formula	symmetry	theory	band gap E$_{g}$ including spin-orbit coupling (r2SCAN) [eV]
CsSrAsS$_{4}$	P2$_{1}$/m	r²SCAN + spin-orbit coupling	2.40
BaGeTeO$_{6}$	P$\bar{3}$1c	r²SCAN + spin-orbit coupling	3.95
Na$_{3}$LiAg$_{4}$F$_{8}$	C2/m	r²SCAN + spin-orbit coupling	1.74
Sr$_{2}$LaPaO$_{6}$	P2$_{1}$/c	r²SCAN + spin-orbit coupling	3.50